Task: estimate the r²SCAN+rVV10 result for CoMnMoO6 (cobalt manganese molybdenum oxide) [P4_2nm].
Answer: volume 10.0 Å³ per atom